DFT results

## V_Ga near the interface of Al₂SiO₅ with the (0001) face of GaN, 0.8 Å into the GaN from interface 1, the Ga face, (0001), of GaN against Al2SiO5, at a site bonded to 3 N + 1 O
r²SCAN results
remark: one site in one model; a metastable level in HSE06; the defect moves or rebonds away from this site; includes a wider rearrangement of the stack; not converged with the cell's size; the same calculation in HSE06 missed its lab check
+3/+2 trap level above the GaN valence band edge: 0.90 eV
+2/+1 trap level above the GaN valence band edge: 0.74 eV